Calculated properties

crystal, case, theory, remark, result
copper solute at the Σ5 (210)[001] coincidence-site-lattice symmetric tilt boundary in bcc molybdenum, one solute atom per 0.89 nm², GGA-PBEsol, only its sign in r2SCAN was checked against measurements, "change in Griffith work of interfacial separation per solute atom (Rice-Wang, negative if embrittling), solute at the energetically preferred site on either fracture surface -0.74 eV"
Al at the Σ9 (114)[1-10] symmetric tilt grain boundary in fcc Rh, one solute atom per 1.23 nm², r²SCAN, only its sign was checked against measurements; the host has moments that may be an artifact; the fracture surfaces are metastable, "change in Griffith work of interfacial separation per solute atom (Rice-Wang, negative if embrittling), solute at the energetically preferred site on either fracture surface -0.27 eV; W_sep(segregated) − W_sep(clean), solute at the lowest-energy site on either fracture surface -0.04 J/m^2"